Simulation summary

Q: What does r²SCAN+rVV10 give for tetrachloro(2,2'-bipyridine)platinum(IV) (PtC₁₀N₂H₈Cl₄) (P-1)?
A: The calculated direct gap E_g^dir is 2.63 eV and the calculated band gap including spin-orbit coupling is 2.43 eV.

Task: estimate the r²SCAN+rVV10 result for NaTl₂GaBr₄ (P2/m).
Answer: calculated direct gap E_g^dir 1.87 eV and calculated band gap including spin-orbit coupling 1.66 eV

Q: What does DFT-HSE06 give for CmOBr (P4/nmm)?
A: The calculated direct gap E_g^dir is 5.25 eV and the calculated band gap including spin-orbit coupling is 4.92 eV.

Task: estimate the DFT-HSE06 result for Nb2S2IBr (Imm2).
Answer: calculated direct gap E_g^dir 0.92 eV, calculated band gap including spin-orbit coupling 0.92 eV and calculated minimum direct band gap with spin-orbit coupling 0.92 eV

Task: estimate the DFT-HSE06 result for InNbCl₆ (C2/m).
Answer: calculated direct gap E_g^dir 2.45 eV and calculated band gap including spin-orbit coupling 2.45 eV

Task: estimate the DFT-HSE06 result for C₁₂H₁₁N₃O₂ (P-1).
Answer: calculated direct gap E_g^dir 3.63 eV and calculated band gap including spin-orbit coupling 3.61 eV

Q: What does DFT-HSE06 give for Tl₂VI₄Br₂ (C2/m)?
A: The calculated direct gap E_g^dir is 1.19 eV and the calculated band gap including spin-orbit coupling is 1.00 eV.

Q: What does DFT-r2SCAN give for CsNi2S3 (P-3m1)?
A: The calculated direct gap E_g^dir is 0.81 eV.

Task: estimate the DFT-HSE06 result for C8H10O4 (P-1).
Answer: calculated direct gap E_g^dir 5.38 eV and calculated band gap including spin-orbit coupling 5.37 eV

Q: What does DFT-HSE06 give for Ba₃Al₂UO₈ (P-3m1)?
A: The calculated direct gap E_g^dir is 3.27 eV.

Q: What does DFT-HSE06 give for K₃VTe₄ (I-43m)?
A: The calculated direct gap E_g^dir is 1.30 eV, the calculated band gap including spin-orbit coupling is 1.13 eV and the calculated minimum direct band gap with spin-orbit coupling is 1.13 eV.

Task: estimate the DFT-HSE06 result for CuHgInTe₃ (Cm).
Answer: calculated direct gap E_g^dir 0.55 eV, calculated band gap including spin-orbit coupling 0.32 eV and calculated minimum direct band gap with spin-orbit coupling 0.32 eV

Q: What does DFT-HSE06 give for TbTmCu2O2Se2 (P4mm) (remark: 4f levels left out)?
A: The calculated direct gap E_g^dir is 2.35 eV.

Task: estimate the DFT-HSE06 result for GST-124 (GeSb₂Te₄) (R3m).
Answer: calculated direct gap E_g^dir 0.43 eV and calculated band gap including spin-orbit coupling 0.00 eV

Task: estimate the DFT-HSE06 result for LiY3GeS7 (P63).
Answer: calculated direct gap E_g^dir 3.15 eV and calculated band gap including spin-orbit coupling 3.08 eV

Task: estimate the DFT-HSE06 result for rhombohedral CsGeBr3 (R3m).
Answer: calculated direct gap E_g^dir 1.53 eV and calculated band gap including spin-orbit coupling 1.48 eV

Q: What does DFT-HSE06 give for C11H11CuN3O8 (P-1)?
A: The calculated direct gap E_g^dir is 3.10 eV.

Q: What does DFT-HSE06 give for WMo₂O₆ (P4₂/mnm)?
A: The calculated direct gap E_g^dir is 1.55 eV.

Task: estimate the DFT-HSE06 result for Na₂LiCuO₂ (P4₂/mnm).
Answer: calculated direct gap E_g^dir 3.92 eV and calculated band gap including spin-orbit coupling 3.68 eV

Task: estimate the DFT-r2SCAN result for AgPd₂F₆ (C2/m).
Answer: calculated direct gap E_g^dir 0.28 eV

Task: estimate the DFT-HSE06 result for Sr₂ZrOsO₆ (C2/m).
Answer: calculated direct gap E_g^dir 1.40 eV

Q: What does DFT-HSE06 give for Rb₃MnGe₂Br₉ (P-3m1)?
A: The calculated direct gap E_g^dir is 2.55 eV.

Task: estimate the r²SCAN+rVV10 result for La₃SbS₅Cl₂ (Cc).
Answer: calculated direct gap E_g^dir 2.71 eV and calculated band gap including spin-orbit coupling 2.62 eV

Q: What does DFT-HSE06 give for LiTlPbF₄ (P2₁/m)?
A: The calculated direct gap E_g^dir is 5.47 eV, the calculated band gap including spin-orbit coupling is 5.08 eV and the calculated minimum direct band gap with spin-orbit coupling is 5.22 eV.

Task: estimate the GW (G₀W₀@r²SCAN) result for Mg₆ZrO₈ (Fm-3m).
Answer: calculated direct gap E_g^dir 7.53 eV, VBM quasiparticle weight Z 0.79, quasi-particle pole strength at the conduction band bottom 0.86, calculated band gap including spin-orbit coupling 7.48 eV and calculated minimum direct band gap with spin-orbit coupling 7.51 eV

Q: What does DFT-HSE06 give for nissonite (Cu₂Mg₂(PO₄)₂(OH)₂·5H₂O)?
A: The calculated direct gap E_g^dir is 4.36 eV.

Q: What does DFT-r2SCAN give for Ba₂Cu₃MgF₁₄ (P-1)?
A: The calculated direct gap E_g^dir is 0.40 eV.

Task: estimate the DFT-HSE06 result for LiCaNp2O8 (C2/m).
Answer: calculated direct gap E_g^dir 2.35 eV

Task: estimate the r²SCAN+rVV10 result for Ba₂SnP₂ (P2₁/c).
Answer: calculated direct gap E_g^dir 0.58 eV and calculated band gap including spin-orbit coupling 0.55 eV

Task: estimate the r²SCAN+U result for LiCeSn2Br8 (P2/m).
Answer: calculated direct gap E_g^dir 2.11 eV and calculated band gap including spin-orbit coupling 2.02 eV

Task: estimate the r²SCAN+rVV10 result for ZnGe₂Cl₆ (C2/c).
Answer: calculated direct gap E_g^dir 3.40 eV

Task: estimate the DFT-HSE06 result for RbHfF5 (Cmce).
Answer: calculated direct gap E_g^dir 9.14 eV, calculated band gap including spin-orbit coupling 9.09 eV and calculated minimum direct band gap with spin-orbit coupling 9.11 eV